Simulation summary

[r2SCAN] monoclinic BiKP2S6 (space group P2_1): field gradient Vzz (K) = 0.35 ×10²¹ V/m², field gradient's asymmetry (K) = 0.86, quadrupole coupling size (K) = 0.509 MHz, highest NQR line (K) = 0.284 MHz, field gradient Vzz (Bi) = -12.5 ×10²¹ V/m², field gradient's asymmetry (Bi) = 0.63
[r2SCAN] tetragonal Fe4Pd5V (space group P4/mmm): largest spin moment within a sphere = 3.26 μB
[r2SCAN+rVV10] triclinic GaPSe3Te (space group P1): bulk over shear modulus = 1.61, longitudinal sound speed = 3.06 km/s, transverse sound speed = 1.78 km/s, mean sound speed = 1.98 km/s, Debye temperature = 195 K, minimum lattice thermal conductivity = 0.40 W/(m K)
[r2SCAN] hexagonal Fe3Hf2Ir (space group P6_3/mmc): permittivity at 633 nm (ε1) = -1.6, permittivity at 633 nm (ε2) = 29
[r2SCAN] orthorhombic Ge3V12Zn (space group Pmmm): states at the Fermi level = 1.01 per eV per atom
[r2SCAN+rVV10] monoclinic BiSb2Sc3 (space group C2/c), 121Sb Mössbauer resonance: mean isomer shift against InSb = 1.33 mm/s
[r2SCAN] Cs6Rb2Au2O (space group C2/m): states at the Fermi level per eV per atom of its element (Au 5d) = 0.004, states at the Fermi level per eV per atom of its element (O 2p) = 0.098
[r2SCAN] tetragonal FeRu5V4 (space group P4/mmm): log moment slope with log volume = 2.46, hydrostatic bulk modulus = 246 GPa